First-principles data

* O interstitial at SiO2/4H-SiC interfaces on the two polar faces, 4.9 Å into the 4H-SiC from interface 2, the C face, (000-1), of 4H-SiC against SiO2, bonded to 1 C + 2 Si at charge +2, bonded to 3 Si at charge -2: HISS (remark: one site in one model; shallow levels aren't counted) stable charge with the Fermi level at the VBM of 4H-SiC 1 e, stable charge with the Fermi level at the CBM of 4H-SiC -2 e